Computed values

[PET-OMat-S (machine-learned potential)] BiSc4TeSe2 (I-4m2): aggregate shear-wave velocity V_S = 2.284 km/s, Debye temperature from elastic constants = 264.5 K
[PET-OMat-S (machine-learned potential)] Ga3Co (P4_2/mnm), (100) facet, film 9.3 angstroms in thickness: surface energy γ = 1.40 J/m2
[r²SCAN] Al3CuAg (P-3m1), (11-20) facet, film 8.4 angstroms in thickness: surface energy γ = 0.90 J/m2
[r2SCAN+rVV10] VMg2O3 (Immm), v_{V}^×, 48-atom simulation cell: net magnetic moment of the simulation cell (spin only) = 1.061 Bohr magnetons, highest spin moment of any atom = 2.285 Bohr magnetons
[HSE06] InTeS2 (R-3m), (11-20) surface, 13.2 Å film: WF = 4.87 eV
[r2SCAN+SOC] β-Ti3Au (Pm-3n), In substituting for Ti, 1 in 24: substitutional energy = 0.71 eV
[r²SCAN] HfO2 (P42/nmc), (101) surface, 8.8 Å film: EA = 2.24 eV [experiment: HfO2 (phase not stated): electron affinity = 2.7 eV]
[mBEEF] Sc5ZrAu4 (P4/mmm) (remark: doubtful: it includes the strain energy of another functional's geometry): ΔH_f = -0.79 eV per atom
[optB86b-vdW] SnPb2SeTe2 (P3m1), (11-20) facet, film 4.4 angstroms in thickness: calculated bandgap energy = 1.12 eV
[r2SCAN+D3(BJ)] RaGa2Br6 (R3), sheet, 1 layer: energy of cleavage = 0.14 J/m2
[HSE06] HgCaBr2 (R-3m) (remark: doubtful): average electron effective mass = 0.45 m₀
[HSEsol] Bi2Sb4SeTe8 (C2/m), sheet, 1 layer: average electron effective mass = 0.11 m₀
[r2SCAN+SOC] ditantalum silicide (Ta2Si) (I4/mcm), (100) facet, film 15.3 angstroms in thickness (remark: doubtful: it includes the strain energy of another functional's geometry): surface energy γ = 3.45 J/m2
[PBEsol] LaZn3Si (I4mm), neutral Zn-on-Si antisite, 25-atom cell, from the pure elements: formation enthalpy = 0.75 eV
[HSE06+D3(BJ)] SiTeI (C2/m), Se substituting for Te, 5.56% Se (remark: doubtful: differences from other cells or methods may come from unequal k-meshes, smearings or other settings): calculated largest energy gap near the Fermi level = 1.766 eV, calculated energy of the lowest unoccupied state relative to the highest occupied state = 1.766 eV
[PET-OMat-S (machine-learned potential)] PtRh2Mn3 (P-3m1), (10-10) facet, film 3.7 angstroms in thickness: surface energy γ = 2.02 J/m2
[PET-MAD-S 1.6 (machine-learned potential)] ZrPo (P6_3/mmc), (10-10) facet, film 16.3 angstroms in thickness: surface energy γ = 0.55 J/m2
[DD-r2SCANH] ZrSiO4 (I41/amd), Cr substituting for Si, 1 in 8: calculated largest energy gap near the Fermi level = 5.009 eV, calculated energy of the lowest unoccupied state relative to the highest occupied state = 5.009 eV, net magnetic moment of the simulation cell (spin only) = 2 Bohr magnetons, highest spin moment of any atom = 1.646 Bohr magnetons [experiment: undoped ZrSiO4 (body-centred tetragonal, I41/amd): band gap = 6.5 eV (approximate experimental value)]
[PET-MAD-S 1.6 (machine-learned potential)] BaAlGe (P-6m2), neutral Al vacancy, 24-atom cell, from the pure elements: formation enthalpy = 0.89 eV
[PET-OMat-S (machine-learned potential)] Mo3W2Ta4 (P-3m1): ΔH_f = -0.14 eV per atom
[HSE06] ScZrRuIr (F-43m), (110) surface, 4.5 Å film: WF = 4.00 eV
[LDA] Sn3GeS2Se6 (P3m1), Ge_{S}^× (site 1 of 2), 36-atom supercell, elemental reference states (remark: doubtful: it includes the strain energy of another functional's geometry): formation enthalpy = 2.04 eV
[r²SCAN] Fe3VSc4O12 (P-1): density ρ = 4.777 g/cc, avg. NN distance r_NN = 1.983 angstrom, a-axis length = 5.053 angstrom, b-axis length = 5.382 angstrom, unit-cell parameter c = 7.547 angstrom, mean interatomic distance between vanadium and its 6 nearest neighbouring atoms = 1.945 angstrom
[ωB97X] PtMnBaO6 (P312) (remark: doubtful): calculated largest energy gap near the Fermi level = 5.762 eV, calculated energy of the lowest unoccupied state relative to the highest occupied state = 5.762 eV